Simulation summary

Calculations on rutile TiO2 codoped with 1 B_Ti and 1 Ta_Ti per 16 f.u. (most stable ordering identified (P1), optimized at zero stress, undistorted rutile axes labeled so that a ≤ b) with LDA (remark: the same calculation in r2SCAN+rVV10 missed its lab check; the rutile cell can't hold a distortion that may lower it; the cell is polar, so this may be a frozen ferroelectric's response; undoped rutile TiO2 comes out much too soft) yield a soft-mode frequency along the a axis of 71 cm^-1, a soft phonon frequency for polarization along b of 77 cm^-1, a soft-mode frequency along the c axis of 84 cm^-1, a ratio of the soft-mode dielectric strength to the ionic permittivity along a of 0.27, a b-axis soft-mode contribution normalized to the b-axis ionic dielectric constant of 0.18 and a fractional soft-mode contribution to ε_ion along c of 0.26. Calculations on rock-salt MgO:Ga with 4 Ga substituting for Mg and 2 Mg vacancies, 16 formula units (most favorable arrangement found, cell and ions relaxed, space group C2/m, referred to pseudo-cubic axes a ≤ b ≤ c) with PBEsol (remark: the same calculation in r2SCAN+rVV10 missed its lab check) yield a soft-mode frequency along the a axis of 188 cm^-1, a soft phonon frequency for polarization along b of 206 cm^-1, a soft-mode frequency along the c axis of 128 cm^-1, a ratio of the soft-mode dielectric strength to the ionic permittivity along a of 0.11, a b-axis soft-mode contribution normalized to the b-axis ionic dielectric constant of 0.10 and a fractional soft-mode contribution to ε_ion along c of 0.25. Calculations on perovskite SrTiO3 with 2 Na substituting for Sr and 1 O vacancy per 8 formula units (unstressed, most stable arrangement identified, Pm space group, pseudo-cubic notation with a ≤ b ≤ c) with LDA (remark: the same calculation in r2SCAN+rVV10 missed its lab check; the cell is polar, so this may be a frozen ferroelectric's response; its symmetry isn't settled; omits the quantum motion that keeps real SrTiO3 non-polar) yield a soft-mode frequency along the a axis of 55 cm^-1, a soft phonon frequency for polarization along b of 65 cm^-1, a soft-mode frequency along the c axis of -5 cm^-1, a ratio of the soft-mode dielectric strength to the ionic permittivity along a of 0.12, a b-axis soft-mode contribution normalized to the b-axis ionic dielectric constant of 0.11 and a fractional soft-mode contribution to ε_ion along c of 1. Calculations on rock-salt MgO with 2 Y in place of Mg and 1 vacant Mg site in a 16 f.u. cell (most favorable arrangement found, cell and ions relaxed, space group C2, referred to pseudo-cubic axes a ≤ b ≤ c) with PBEsol (remark: the same calculation in r2SCAN+rVV10 missed its lab check) yield a soft-mode frequency along the a axis of 290 cm^-1, a soft phonon frequency for polarization along b of 181 cm^-1, a soft-mode frequency along the c axis of 181 cm^-1, a ratio of the soft-mode dielectric strength to the ionic permittivity along a of 0.12, a b-axis soft-mode contribution normalized to the b-axis ionic dielectric constant of 0.10 and a fractional soft-mode contribution to ε_ion along c of 0.10. Calculations on Ruddlesden-Popper-type Ba4Ti3O10 ((001) film, 0% biaxial strain, Fmm2, axes of the ideal Ruddlesden-Popper cell with a ≤ b) with r²SCAN+rVV10 (remark: this method missed its lab check; the cell is polar, so this may be a frozen ferroelectric's response; r2SCAN+rVV10 missed a lab check of how strain shifts anatase's soft mode) yield a soft-mode frequency along the a axis of 168 cm^-1, a soft phonon frequency for polarization along b of 168 cm^-1, a soft-mode frequency along the c axis of 119 cm^-1, a ratio of the soft-mode dielectric strength to the ionic permittivity along a of 0.40, a b-axis soft-mode contribution normalized to the b-axis ionic dielectric constant of 0.40 and a fractional soft-mode contribution to ε_ion along c of 0.17. Calculations on H-doped perovskite SrZrO3 (2 interstitial H, 1 Sr-site vacancy in 8 formula units) (unstressed, most stable arrangement identified, Pm space group, pseudo-cubic notation with a ≤ b ≤ c) with PBEsol (remark: the same calculation in r2SCAN+rVV10 missed its lab check; the cell is polar, so this may be a frozen ferroelectric's response) yield a soft-mode frequency along the a axis of 84 cm^-1, a soft phonon frequency for polarization along b of 182 cm^-1, a soft-mode frequency along the c axis of 129 cm^-1, a ratio of the soft-mode dielectric strength to the ionic permittivity along a of 0.20, a b-axis soft-mode contribution normalized to the b-axis ionic dielectric constant of 0.14 and a fractional soft-mode contribution to ε_ion along c of 0.11. With r²SCAN+rVV10, we obtain for a (100)-oriented anatase TiO2/GeO2 superlattice (2 and 1 cation planes in turn, stress-free, space group Imma, the ideal anatase cell's axes) (remark: this method missed its lab check) a soft-mode frequency along the a axis of 191 cm^-1, a soft phonon frequency for polarization along b of 287 cm^-1, a soft-mode frequency along the c axis of 155 cm^-1, a ratio of the soft-mode dielectric strength to the ionic permittivity along a of 0.22, a b-axis soft-mode contribution normalized to the b-axis ionic dielectric constant of 0.67 and a fractional soft-mode contribution to ε_ion along c of 0.16. Calculations on rutile TiO2 codoped with 2 Y_Ti and 1 W_Ti per 16 f.u. (most stable ordering identified (P1), optimized at zero stress, undistorted rutile axes labeled so that a ≤ b) with r²SCAN+rVV10 (remark: this method missed its lab check; the rutile cell can't hold a distortion that may lower it; the cell is polar, so this may be a frozen ferroelectric's response; undoped rutile TiO2 comes out much too soft) yield a soft-mode frequency along the a axis of 38 cm^-1, a soft phonon frequency for polarization along b of 92 cm^-1, a soft-mode frequency along the c axis of 38 cm^-1, a ratio of the soft-mode dielectric strength to the ionic permittivity along a of 0.24, a b-axis soft-mode contribution normalized to the b-axis ionic dielectric constant of 0.21 and a fractional soft-mode contribution to ε_ion along c of 0.31. Calculations on a cell of 16 MgO formula units in the NaCl structure with 3 Be substituting for Mg (space group P1, single quasi-random configuration, relaxed stress-free cell, referred to pseudocubic axes a ≤ b ≤ c) with r²SCAN+rVV10 (remark: this method missed its lab check) yield a soft-mode frequency along the a axis of 409 cm^-1, a b-axis soft-mode contribution normalized to the b-axis ionic dielectric constant of 0.29 and a fractional soft-mode contribution to ε_ion along c of 0.14. With LDA, we obtain for a coherent, periodic (001) multilayer of perovskite-phase SrTiO3 and SrZrO3 (3+1 cation planes per period, relaxed, P1c1, axes of the pseudocubic cell with a ≤ b) (remark: the same calculation in r2SCAN+rVV10 missed its lab check; the cell is polar, so this may be a frozen ferroelectric's response; its symmetry isn't settled; omits the quantum motion that keeps real SrTiO3 non-polar) a soft-mode frequency along the a axis of -12 cm^-1, a soft phonon frequency for polarization along b of -12 cm^-1, a soft-mode frequency along the c axis of 87 cm^-1, a ratio of the soft-mode dielectric strength to the ionic permittivity along a of 0.73, a b-axis soft-mode contribution normalized to the b-axis ionic dielectric constant of 0.73 and a fractional soft-mode contribution to ε_ion along c of 0.18. With r²SCAN+rVV10, we obtain for perovskite SrTiO3 with 2 Ba for Sr and 2 Zr for Ti in 8 formula units (one quasi-random cell, stress-free, space group Cc, pseudocubic axes a ≤ b ≤ c) (remark: this method missed its lab check; the cell is polar, so this may be a frozen ferroelectric's response; omits the quantum motion that keeps real SrTiO3 non-polar) a soft-mode frequency along the a axis of 185 cm^-1, a soft phonon frequency for polarization along b of 185 cm^-1, a soft-mode frequency along the c axis of 155 cm^-1, a ratio of the soft-mode dielectric strength to the ionic permittivity along a of 0.15, a b-axis soft-mode contribution normalized to the b-axis ionic dielectric constant of 0.15 and a fractional soft-mode contribution to ε_ion along c of 0.10. With PBEsol, we obtain for an anatase TiO2 supercell of 16 formula units with 2 Ti replaced by Nd and 1 O vacancy (lowest-energy configuration found, zero stress, space group P1, axes of the ideal anatase cell with a ≤ b) (remark: the same calculation in r2SCAN+rVV10 missed its lab check; the anatase cell is partly reconstructed; functionals give different space groups; the cell is polar, so this may be a frozen ferroelectric's response) a soft-mode frequency along the a axis of 231 cm^-1, a soft-mode frequency along the c axis of 293 cm^-1, a ratio of the soft-mode dielectric strength to the ionic permittivity along a of 0.13 and a fractional soft-mode contribution to ε_ion along c of 0.12.